| Crystal | Symmetry | System | Method | Result |
|---|---|---|---|---|
| tetragonal RhPt$_8$ | I4/mmm, #139 | - | HSEsol | D(E) averaged from about 0.2 eV below to about 0.2 eV above E$_F$ 1.457 states/eV per atom |
| rhombohedral LiTiPb$_2$O$_6$ | R3, #146 | -1.5% uniaxial strain parallel to [1$\bar{1}$00] | PBEsol | D(E) averaged from about 0.2 eV below to about 0.2 eV above E$_F$ 0.283 states/eV per atom; elastic strain energy 1.340 meV/atom; uniaxial stress (tension positive) -2.085 GPa |